First-principles data

With ωB97M-V/SMD//B3LYP-D4, we obtain for Si–C bond cleavage in the SiC or SiCO cluster model Si(OH)3-CH2SiH3 by HF in aqueous solution (4 further explicit waters, etchant at 1 mol/L, dissociative path) (remark: this method missed its lab check) a Gibbs free energy of the reactant complex relative to the separated reactants at 25 °C of 19.0 kJ mol⁻¹, a Gibbs energy of the first transition state relative to the separated reactants (Si-C breaks and 2 H transfers, 25 °C) of 160.2 kJ/mol, a free-energy change at 25 °C from the separated reactants to the intermediate with the bond broken and the site left vacant of 123.5 kJ mol⁻¹, a Gibbs free energy change from the free reactants to the second transition state (formation of the Si–F bond and 2 hydrogen transfers) at 25 °C of 143.3 kJ mol⁻¹ and a ΔG of the product complex vs. separated reactants (25 °C) of -81.2 kJ mol⁻¹.

With LC-ωPBE-D3(BJ)/SMD//B3LYP-D4, we obtain for aqueous Zr-O scission with H2O2 as the etching species (no O-O cleavage, Zr(OH)3-OZr(OH)3 cluster for ZrO2) (3 further explicit waters, etchant at 1 mol/L, a path on which the metal first binds the new group) (remark: this method missed its lab check; includes the metal's uptake of water; the metal may hold too few waters; forms with a further bridge, which can be much lower, were left out) a Gibbs free energy of the reactant complex relative to the separated reactants at 25 °C of -40.8 kJ mol⁻¹, a Gibbs free energy of the first transition state (Zr-O bond formation) relative to the separated reactants at 25 °C of -27.6 kJ mol⁻¹, a relative Gibbs energy of intermediate 1 (bond intact, new group other than H2O on the metal center, 25 °C, separated reactants = 0) of -49.1 kJ mol⁻¹, a relative Gibbs energy of TS2 (hydrogen transfer, 25 °C, separated reactants as zero) of -49.7 kJ mol⁻¹, a ΔG of the second intermediate vs. separated reactants (bond intact, new ligand other than H2O on the metal, 25 °C) of -66.9 kJ mol⁻¹ and a G_rel of TS3 (forming Zr···O bond, 3 H transfers, zero at separated reactants, 25 °C) of -44.3 kJ mol⁻¹.

With ωB97M-V/SMD//B3LYP-D4, we obtain for Ge–Si oxidation by H2O2(aq) in SiGe modeled as the GeH(SiH3)F-SiH3 cluster (3 further explicit waters, etchant at 1 mol/L, multistep oxidation) (remark: this method missed its lab check) a Gibbs free energy of the reactant complex relative to the separated reactants at 25 °C of 22.5 kJ mol⁻¹, a G(INT1) − G(separated reactants) at 25 °C with the bond intact of 76.0 kJ mol⁻¹, a ΔG(INT2) vs. separated reactants (bond broken, site left vacant, 25 °C) of 69.9 kJ mol⁻¹, a Gibbs energy of the third transition state relative to the separated reactants (Ge-O forms, O-O breaks and 2 H transfers, 25 °C) of 99.5 kJ/mol and a ΔG of the product complex vs. separated reactants (25 °C) of -427.8 kJ mol⁻¹.

With PBE0-D3(BJ)/SMD//B3LYP-D4, we obtain for the aqueous cleavage of the Si-Si bond of Si(SiH3)2(OH)-SiH3 (a cluster model of silicon) by HF2⁻ (3 further explicit waters, etchant at 1 mol/L, associative path) (remark: this method missed its lab check) a Gibbs free energy of the reactant complex relative to the separated reactants at 25 °C of 16.3 kJ mol⁻¹, a Gibbs free energy of the first transition state (Si-F bond formation) relative to the separated reactants at 25 °C of 59.8 kJ mol⁻¹, a Gibbs energy change from the separated reactants to the first intermediate (adduct) at 25 °C of 50.1 kJ mol⁻¹, a relative Gibbs energy ΔG of INT2 (bond cleaved, incoming group bound to the central atom, 25 °C, separated reactants as zero) of 68.0 kJ mol⁻¹, a free energy at 25 °C of the third activated complex (2 hydrogen transfers) with the separated reactants taken as zero of 73.9 kJ mol⁻¹ and a ΔG of the product complex vs. separated reactants (25 °C) of -57.3 kJ mol⁻¹.

With ωB97M-V/C-PCM//B3LYP-D4, we obtain for aqueous F⁻ attack on cluster-modeled low-k organosilicate (SiF3-CH3) with Si-C bond rupture (3 further explicit waters, etchant at 1 mol/L, associative path) (remark: this method missed its lab check) a Gibbs free energy of the reactant complex relative to the separated reactants at 25 °C of 40.7 kJ mol⁻¹, a Gibbs energy of the first transition state relative to the separated reactants (Si-F forms and Si-O forms, 25 °C) of 95.1 kJ/mol, a Gibbs energy of the addition intermediate at 25 °C measured from the isolated reactants of 11.9 kJ mol⁻¹, a ΔG(isolated reactants → transition state 2) for Si–C cleavage accompanied by H transfer at 25 °C of 116.2 kJ mol⁻¹ and a ΔG of the product complex vs. separated reactants (25 °C) of -110.9 kJ mol⁻¹.

Calculations on aqueous-phase Si–N bond breaking by HF in silicon nitride modeled by the Si(NHSiH3)3-NH2 cluster (3 further explicit waters, etchant at 1 mol/L, associative path) with ωB97M-V/SMD//B3LYP-D4 (remark: this method missed its lab check) yield a Gibbs free energy of the reactant complex relative to the separated reactants at 25 °C of 2.5 kJ mol⁻¹, a Gibbs free energy of the first transition state (Si-F bond formation) relative to the separated reactants at 25 °C of 16.1 kJ mol⁻¹, a Gibbs energy of the addition intermediate at 25 °C measured from the isolated reactants of -44.1 kJ mol⁻¹, a ΔG of TS2 vs. separated reactants (Si–N cleavage, 25 °C) of -23.0 kJ mol⁻¹ and a ΔG of the product complex vs. separated reactants (25 °C) of -49.0 kJ mol⁻¹.

Calculations on the reaction in which aqueous F⁻ cleaves the Ge-H bond of GeH3-H (3 further explicit waters, etchant at 1 mol/L, direct path with no adduct) with LC-ωPBE-D3(BJ)/SMD//B3LYP-D4 (remark: this method missed its lab check) yield a Gibbs free energy of the reactant complex relative to the separated reactants at 25 °C of 30.2 kJ mol⁻¹, a free energy barrier measured from the isolated reactants at 25 °C for forming Ge–F and breaking Ge–H with H transfer of 174.8 kJ mol⁻¹ and a ΔG of the product complex vs. separated reactants (25 °C) of 47.5 kJ mol⁻¹.

Calculations on the cleavage of the Si–Br bond by water, assisted by NH3, in the Si(SiH3)3–Br cluster model of halogen-etched silicon in aqueous solution (3 further explicit waters, etchant at 1 mol/L, direct path with no adduct) with LC-ωPBE-D3(BJ)/SMD//B3LYP-D4 (remark: this method missed its lab check) yield a Gibbs free energy of the reactant complex relative to the separated reactants at 25 °C of 30.5 kJ mol⁻¹ and a ΔG of the product complex vs. separated reactants (25 °C) of -43.6 kJ mol⁻¹.